Computed values

compound, symmetry, system, theory, remark, result
ZrSnS4, P3m1, 2/2 SL, r²SCAN+D3(BJ), "doubtful: the k-mesh, or the interpolation on it, may be too coarse", average κ_L at 300 K 9.001 W/m·K; lattice thermal conductivity perpendicular to the c axis at 300 K 12.93 W/m·K; κ_L along the c axis at 300 K 1.146 W/m·K; orientation-averaged phonon thermal conductivity at 300 K for isotopically pure material 9.187 W/m·K
Ga2Al3As3Sb2, Imm2, +1.5% biaxial strain in the (001) plane, r²SCAN+SOC, -, calculated E_g^dir 0.904 eV
Y3Ag3ZrTe8, R-3m, on the lattice of Y3In3ZrTe8, r2SCAN, -, nearest-neighbor distance averaged over all atoms 3.084 Å; avg. NN distance at the Ag site (6 neighbors) 3.292 Å
V4FeMo3, Fmmm, -, r2SCAN, -, volume per atom 13.7 Å^3/atom
La2LiCuSi2, P-6m2, -, HSE06, -, density of states within about 0.2 eV of the Fermi energy 0.132 states/eV per atom; Voigt–Reuss–Hill shear modulus 49.80 GPa; E_VRH 120.9 GPa; elastic stiffness constant C11 148.1 GPa; elastic stiffness constant C12 34.15 GPa; elastic stiffness constant C13 42.78 GPa
Sn3SiGe4, Amm2, -0.5% biaxial strain in the (100) plane, HSE06, -, energy difference ΔE with respect to the unstrained lattice 0.544 meV/atom; avg. in-plane stress (+ = tension) -0.667 GPa
V3IrGeSi3, R3, -, HSE06, without LO-TO splitting, highest optical phonon frequency at Γ 442 cm-1
ordered In0.6Al0.4N, Imm2, -, PBEsol, doubtful, total (electronic + ionic) dielectric constant 11.6